At the AM05 level, a neutral Ge-on-C antisite (Ge_C) in Ge3C (#160) (28-atom cell, Ge-rich) (remark: doubtful: it includes the strain energy of another functional's geometry) shows an energy of formation of 0.10 eV.
At the DFT (LDA) level, a neutral Ga vacancy (V_Ga) (site 1 of 2) in ordered Al0.5Ga0.5N (#156) (32-atom cell, from the pure elements) (remark: doubtful: it includes the strain energy of another functional's geometry) shows an energy of formation of 7.74 eV.
At the SevenNet-0+D3(BJ) (machine-learned potential) level, a neutral O vacancy (V_O) (site 2 of 4) in HfSnGe2O8 (#35) (24-atom cell, from the pure elements) shows an energy of formation of 4.90 eV.
According to DFT (r2SCAN), the neutral H interstitial (H_i) in In3AlGa2P3As3 (#157) (36-atom cell, from the pure elements) (remark: doubtful: it includes the strain energy of another functional's geometry) has an energy of formation of 1.48 eV.
At the DFT (r2SCAN) level, a neutral O vacancy (V_O) (next to 4 Zr) in ordered Hf0.2Zr0.8O2 (#87) (45-atom cell, from the pure elements) shows an energy of formation of 6.53 eV.
At the DFT-PBE level, the neutral Li interstitial (Li_i) in ordered InGa0.5Al0.5O3 (#146) (40-atom cell, from the pure elements) shows an energy of formation of 0.45 eV.
At the MACE-MPA-0 (machine-learned potential) level, a neutral Pd-on-Hf antisite (Pd_Hf) (site 2 of 2) in D024 HfPd3 (#194) (32-atom cell, Hf-rich) shows an energy of formation of 4.27 eV.
At the PBE+D4 level, a neutral Au vacancy (V_Au) in NaAu2 (#141) (under -0.5% of biaxial strain in the (001) plane, 24-atom cell, Na-rich) (remark: doubtful: it includes the strain energy of another functional's geometry) shows an energy of formation of 0.70 eV.
At the DFT (r2SCAN) level, a neutral Ge vacancy (V_Ge) (site 2 of 5) in ordered Ge0.625Si0.375 (#156) (32-atom cell, Si-rich) (remark: doubtful: it includes the strain energy of another functional's geometry) shows an energy of formation of 3.64 eV.
According to DFT-PBE, a neutral Ru-on-Ni antisite (Ru_Ni) (next to 5 Mo and 3 Si) in Mo3RuNi2Si3 (#156) (36-atom cell, from the pure elements) has an energy of formation of 0.29 eV.
According to vdW-DF-cx, a neutral W vacancy (V_W) in CsNbWO6 (#74) (36-atom cell, from the pure elements) (remark: doubtful: it includes the strain energy of another functional's geometry) has an energy of formation of 18.41 eV.
According to DFT-PBE, a neutral Te self-interstitial (Te_i) in NaAgTe (#129) (24-atom cell, from the pure elements) has an energy of formation of 1.73 eV.